With r²SCAN, we obtain for monoclinic Al2As4Sr3 in C2/c, no. 15 a bulk modulus of 49 GPa.
With r²SCAN, we obtain for larsenite (O4PbSiZn) a bulk modulus of 56 GPa.
With r2SCAN+rVV10, we obtain for BiNiSe in P213 a bulk modulus of 95 GPa.
With r²SCAN, we obtain for triclinic O12Sc4Ti3 in P-1, no. 2 a bulk modulus of 203 GPa.
Calculations on monoclinic BaO4Sn3 in P21/c, no. 14 with r2SCAN+rVV10 yield a bulk modulus of 31 GPa.
Calculations on tetragonal Hg3Zr5 in I4/mcm, no. 140 with r²SCAN yield a bulk modulus of 114 GPa.
With r²SCAN, we obtain for fergusonite erbium niobate a bulk modulus of 160 GPa.
With LDA, we obtain for hexagonal Ni2SbTe in P-6m2, no. 187 a bulk modulus of 133 GPa.
Calculations on V2RuOs in Fm-3m with r²SCAN yield a bulk modulus of 273 GPa.
Calculations on orthorhombic PdSn3 in Cmce, no. 64 with GGA-PBEsol yield a bulk modulus of 77 GPa.
Calculations on rhombohedral aluminum sulfide (Al2S3) in R-3c, no. 167 with r²SCAN yield a bulk modulus of 106 GPa.
Calculations on orthorhombic Gd3Pd2 in Pbam, no. 55 with r²SCAN yield a bulk modulus of 72 GPa.
Calculations on CdIn2GeAs4 in I-4 with r²SCAN yield a bulk modulus of 59 GPa.
With r²SCAN, we obtain for SrGa2Al2 in I4/mmm a bulk modulus of 61 GPa.
Calculations on trigonal LuO6SbSn in P312, no. 149 with r²SCAN yield a bulk modulus of 164 GPa.
Calculations on triclinic Pt(CH5N)2(C5H6ON3)2·4H2O in P-1, no. 2 with r2SCAN+rVV10 yield a bulk modulus of 19 GPa.